Calculated properties

compound & space group & system & method & result \\
\hline
Al2WN4 & No. 227 & - & DFT-r2SCAN & volume 10.1 Å³/atom \\
NH4Cl3 & P-42m & - & optB86b-vdW & net magnetic moment 0.00 μB/atom \\
K2Bi2Ta2WO12 & Ama2 & - & DFT-r2SCAN & formation energy -2.40 eV/atom \\
L21 Ru2MnGa & - & - & DFT-r2SCAN & formation energy -0.34 eV/atom \\
Ca3Y5As4 & P-3m1 & no spin & DFT-r2SCAN & volume 31.3 Å³/atom \\
CaGe3Te4 & No. 160 & - & r2SCAN+rVV10 & density 5.45 g/cm³; energy above competing phases 52 meV/atom; cohesive energy 3.53 eV/atom \\
RbIn3Sn & I4mm & - & DFT-r2SCAN & net magnetic moment 0.00 μB/atom \\
Zn17V6O32 & No. 2 & - & a learned potential, Reuss's bound at 300 K, on a structure that the potential relaxed and DFT didn't & Reuss bulk modulus at 300 K by a learned potential 127 GPa \\
Li7Au2N3 & No. 166 & - & DFT-r2SCAN & volume 11.5 Å³/atom \\
LuCuS2 & No. 62 & - & r2SCAN, averaged at 300 K & mean hole mass 1.14 mₑ \\
TiTa2O7 & No. 8 & - & DFT-r2SCAN & computed Kane energy of the transition across the least direct gap 0.27 eV \\
BaSn & No. 63 & - & DFT-r2SCAN & phonon-limited resistivity at 300 K along the best direction in r2SCAN 38.81 μΩ cm; ratio of the highest to the lowest resistivity by direction in r2SCAN 7.85; phonon-limited resistivity at 77 K by Ziman's formula 14.46 μΩ cm; rise of the phonon-limited resistivity with temperature at 300 K in r2SCAN 0.34 % per K; Drude lifetime of the electrons at 300 K in r2SCAN 26.8 fs; plasma energy in r2SCAN 1.64 eV \\
δ-MoN & P63mc & - & DFT-r2SCAN & net magnetic moment 0.00 μB/atom \\
CsPb2S2F & Cm & - & DFT-HSE06 & computed band gap 1.93 eV \\
Pt3Sn2Te2 & No. 164 & - & r2SCAN+rVV10 & formation energy -0.52 eV/atom \\
rock-salt BaTe & Fm-3m & - & r2SCAN+rVV10 & net magnetic moment 0.00 μB/atom \\